First-principles data

compound, symmetry, functional, calculated band gap Eg [eV]
NiPtSn, P21/m, DFT-HSE06, 0.0
beryllium polonide, #186, r²SCAN+rVV10, 2.1
schmitterite (uranyl tellurite), -, DFT-HSE06, 3.8
CsTl2F7 (cesium thallium fluoride), #65, DFT-HSE06, 3.9
BrI3Sc2, #12, DFT-HSE06, 0.4
Br3ClCs2Pt, #38, DFT-HSE06, 3.1
K3Na3PbCl8 (potassium sodium lead chloride), #166, r²SCAN+rVV10, 4.4
LaPt3Sb (lanthanum platinum antimonide), #107, DFT-HSE06, 0.0
CaYAgS3 (calcium yttrium silver sulfide), #12, DFT-HSE06, 1.6
Br2HgITl, #11, DFT-HSE06, 2.9
GeNiSi2Sr, #107, DFT-HSE06, 0.0
Ga2(TeO3)3·3H2O, #161, DFT-HSE06, 5.3
Mg30AlSnO32 (magnesium aluminum tin oxide), #123, DFT-HSE06, 1.2
Rb2ReI4Br2, C2/m, r²SCAN+rVV10, 1.5
CaB2O4, Cc, DFT-HSE06, 7.8
C12H10N2NiO4, #15, DFT-HSE06, 4.2